Computed values

Mn-for-Al substitution at the Σ3 (112)[1-10] STGB of L1_2 Al₃Sc (optimal segregation site, A = 1.64 nm² per solute atom) was studied in r2SCAN, where its shortest Mn-Al distance from the solute equals 2.77 Å, its shortest Mn-Sc distance from the solute equals 2.89 Å, its Bader charge of the Mn solute equals -0.06 e, its Hirshfeld magnetic moment of the Mn solute equals 3.84 μB and its Voronoi volume of the Mn solute equals 18.4 Å³.
Mn substituting for Al at the metastable form of the Σ5 (310)[001] symmetric tilt grain boundary in θ-CuAl2 (most stable site, one solute atom per 0.91 nm²) was studied in r2SCAN, where its shortest Mn-Al distance from the solute equals 2.55 Å, its shortest Mn-Cu distance from the solute equals 2.67 Å, its Bader charge of the Mn solute equals -0.02 e, its Hirshfeld magnetic moment of the Mn solute equals 3.50 μB and its Voronoi volume of the Mn solute equals 14.6 Å³.